With PET-OMat-S (machine-learned potential), we obtain for tetragonal CuPdV3 (space group I4mm) ((001) biaxial strain, ε = +3%) a strain energy of 16.08 meV/atom and an average in-plane normal stress (+ tensile, − compressive) of 6.301 GPa. With HSEsol, we obtain for trigonal PdCoIr2Si2 (space group P3m1) ((0001) biaxial strain, ε = -1%) (remark: doubtful) a strain energy of 3.702 meV/atom and an average in-plane normal stress (+ tensile, − compressive) of -4.428 GPa. Calculations on triclinic ordered CoPTe0.625Se0.375 (space group P1) ((001) biaxial strain, ε = -2%) with PET-OMAD-S (machine-learned potential) yield a strain energy of 13.42 meV/atom and an average in-plane normal stress (+ tensile, − compressive) of -7.096 GPa. Calculations on tetragonal Au4Ti (space group I4/m) ([100] axis strained uniaxially by +1%) with PET-OMAD-S (machine-learned potential) yield a strain energy of 0.430 meV/atom and a uniaxial stress (tension positive) of 0.875 GPa. Calculations on trigonal In3Pt2 (space group P-3m1) ([11-20] axis strained uniaxially by -3%) with SevenNet-0 (machine-learned potential) yield a strain energy of 3.366 meV/atom and a uniaxial stress (tension positive) of -1.611 GPa. With PET-OMat-S (machine-learned potential), we obtain for triclinic NbBiO4 ((010) biaxial strain, ε = +0.5%) a strain energy of 0.304 meV/atom and an average in-plane normal stress (+ tensile, − compressive) of 0.713 GPa. Calculations on tetragonal ordered Ba2.5Sr0.5LaIn4 (space group I4/mmm) (+2% biaxial strain in (100), no Poisson relaxation) with PET-OMat-S (machine-learned potential) yield a strain energy of 6.379 meV/atom and an average in-plane normal stress (+ tensile, − compressive) of 1.346 GPa. With rVV10, we obtain for trigonal ordered SnTe0.25S1.75 (space group P3m1) ((0001) biaxial strain, ε = +3%) a strain energy of 14.44 meV/atom and an average in-plane normal stress (+ tensile, − compressive) of 2.933 GPa.